Compound & System & Functional & Remark & Partial charge of the reacting Hf atom at the transition state from Bader analysis [e] & Partial charge of the reacting C atom at the transition state from Bader analysis [e] \\
\hline
OH-terminated amorphous HfO$_2$ (6.7 OH nm⁻²) & reaction C5H9O2* + H2O → tBuCOOH + OH* at a full inhibitor layer of pivalic acid (bound by tBuCOOH + OH* → C5H9O2* + H2O; 3.3 per nm²), 1.19 nm² cell & r2SCAN+rVV10 & one patch of a glass that a learned potential made & 2.73 & 1.68 \\